At the PET-OMat-S (machine-learned potential) level, Mo$_2$W$_7$ in No. 164 shows a lowest zone-center optical phonon frequency (negative if imaginary) of 108.2 cm^-1.
According to DFT-HSE06, TaIr in No. 63 has a lowest zone-center optical phonon frequency (negative if imaginary) of 116.8 cm^-1.